{"compound": "tetragonal ordered In0.5Al0.5P", "space_group": "P-4m2", "system": "Ti at an interstitial site (Ti_i)", "method": "r²SCAN", "nearest-neighbour distance dNN of Ti (neighbour: P), charge +4 [Å]": 2.35, "nearest-neighbour distance dNN of Ti (neighbour: P), charge +3 [Å]": 2.39, "nearest-neighbour distance dNN of Ti (neighbour: P), charge +2 [Å]": 2.41, "nearest-neighbour distance dNN of Ti (neighbour: Al), charge +1 [Å]": 2.63, "nearest-neighbour distance dNN of Ti (neighbour: P), charge 0 [Å]": 2.53}